{"compound": "orthorhombic ZnZr2Si", "space_group": "Amm2", "system": "(010) slab, 5.7-Å-thick slab", "method": "HSE", "vacuum work function [eV]": 3.88}
{"compound": "Ta4GeSi", "system": "(101) film, about 8 Å thick, with Pb for the outermost Ge", "method": "r²SCAN", "vacuum work function [eV]": 4.08}
{"compound": "In5Ag12Au2", "system": "(100) film, thickness: approx. 13 Å, indexing: ordered cell, substitution: Sn for outermost In", "method": "GGA-PBEsol", "vacuum work function [eV]": 4.37}
{"compound": "orthorhombic NiZrGe", "space_group": "Pnma", "system": "(100) slab, 13.0-Å-thick slab", "method": "GGA-PBEsol", "vacuum work function [eV]": 4.54}